At the HSE06 + SOC level, In0.1875Al0.8125As/In0.4375Al0.5625As (substrate: InP(110)) shows a conduction band offset (second layer relative to the first layer) of -0.234 eV, a valence band offset (first layer relative to the second layer) of -0.053 eV, a calculated energy gap of the first layer of 1.784 eV and a calculated energy gap of the second layer of 1.497 eV.

According to HSE06 + SOC, GaAs0.5Sb0.5/In0.875Al0.125As (substrate: InP(001)) has a conduction band offset (second layer relative to the first layer) of -0.468 eV, a valence band offset (first layer relative to the second layer) of 0.326 eV, a calculated energy gap of the first layer of 0.741 eV and a calculated energy gap of the second layer of 0.600 eV.